First-principles data

* Sc₂SeTe₂ (space group R-3m): rVV10 (remark: without LO-TO splitting) highest zone-center phonon 252 cm⁻¹
* Zr₄AsO₂S (space group P-6m2): MACE-MPA-0 (machine-learned potential) (remark: without LO-TO splitting) highest zone-center phonon 285 cm⁻¹